Simulation summary

At the r²SCAN level, Sr6AuZn2 [C2/m] shows a cell volume per atom of 37.8 Å³/atom.

At the r²SCAN level, CsKLiH3 [P21/m] shows an energy separation between the two highest valence bands of 0.00 eV.

According to r²SCAN, Mn3Ge5 [P-4n2] has a logarithmic volume derivative of the magnetic moment of 1.84 and a bulk modulus of 69.3 GPa.

According to r²SCAN+rVV10, C8H10N2OS [P-1] has an elastic stiffness constant C11 of 22.8 GPa, an elastic stiffness constant C12 of 11.9 GPa, an elastic stiffness constant C13 of 16.5 GPa, an elastic stiffness constant C22 of 30.0 GPa, an elastic stiffness constant C23 of 12.0 GPa and an elastic stiffness constant C33 of 21.2 GPa.

According to r²SCAN+rVV10, RuPdSb6 [C2/m] has a Fermi-level density of states of 0.014 per eV per atom.

At the r²SCAN shifted to the HSE06 gap level, RbGaSe2O7 [R-3m] shows a direct absorption onset at α = 1 μm⁻¹ of 5.21 eV, a calculated blueshift of the absorption onset from the bandgap of 0.76 eV, a direct absorption onset at α = 10 μm⁻¹ of 6.34 eV, an α at 589 nm (direct transitions only) of 0.00 per μm and a limiting efficiency of a 0.5-micrometre-thick solar cell based on the direct absorption spectrum of 0.0 %.

At the HSE06 level, MoS2Br12 [C2/m] shows a calculated band gap Eg of 1.28 eV.

According to r²SCAN+U, CuLaRbO3 [C2/m] has a hull distance of 0.0 meV/atom and a ρ of 5.68 g/cm^3.

At the r²SCAN level, RhCo2Fe3 [P4/mmm] shows a nearest-neighbour Fe–Co distance of 2.46 Å and a nearest-neighbour Fe–Rh distance of 2.58 Å.

At the r²SCAN level, I2O5 [P21/c] shows an elastic stiffness constant C11 of 60.9 GPa, an elastic stiffness constant C12 of 20.8 GPa, an elastic stiffness constant C13 of 14.4 GPa, an elastic stiffness constant C22 of 45.5 GPa, an elastic stiffness constant C23 of 10.5 GPa and an elastic stiffness constant C33 of 36.7 GPa.

At the r²SCAN level, CoPt5Zn4 [P4/mmm] shows a Fermi-level density of states of 0.31 per eV per atom.

At the r²SCAN+rVV10 level, Ba2InBi2 [P4/mbm] shows a 5p orbital population per Ba atom (occupied states) of 6.0, an EF-referenced center of mass of the occupied Ba 5p partial DOS of -14.29 eV, a 5s orbital population per In atom (occupied states) of 1.7, an EF-referenced center of mass of the occupied In 5s partial DOS of -4.85 eV, a 5p orbital population per In atom (occupied states) of 2.1 and an EF-referenced center of mass of the occupied In 5p partial DOS of -1.80 eV.

At the r²SCAN level, Sn12Pt4Sr [Im-3] shows a R at λ = 450 nm of 59 %, a R at λ = 550 nm of 57 %, a R at λ = 633 nm of 48 % and a R at λ = 650 nm of 49 %.

At the r²SCAN+rVV10 level, BaAgS2 [P4/mmm] shows a S-site Vzz of 18.2 ×10²¹ V/m², an EFG asymmetry parameter η at the S site of 0.11, a S quadrupolar coupling constant CQ (absolute value) of 30.5 MHz and a highest nuclear quadrupole resonance frequency of sulfur of 15.3 MHz.

According to r²SCAN, Al3NiHf [Pnma] has a formation enthalpy of -0.53 eV/atom.

At the HSE06 level, palladseite (Pd17Se15) shows a calculated band gap Eg of 0.00 eV. Experimentally, it has a band gap of 0 eV (a metal, no gap).